Calculated properties

monoclinic CuCa₄ [C2/m] by DFT (r2SCAN) → ρ(300 K) for 8 nm × 8 nm wire from r2SCAN 26.9 μΩ-cm
hexagonal CuSb [P6₃/mmc] by DFT (r2SCAN) → ρ(300 K) for 8 nm × 8 nm wire from r2SCAN 23.1 μΩ-cm